Simulation summary

With HSE06 (relaxed in HSE06), we obtain for the V_O+H complex in a-SnZnO with Sn:Zn = 2:1 (per-site values, averaged) (remark: a learned potential made the glass; not checked against measurements) a H incorporation energy per atom in the vacancy, referenced to H2 gas, charge 0 when empty and +1 when filled, Fermi level at the CBM (negative is favorable) of -0.61 eV and a H incorporation energy per atom in the vacancy, referenced to H2 gas, charge +2 when empty and +1 when filled, Fermi level at the CBM (negative is favorable) of -0.44 eV.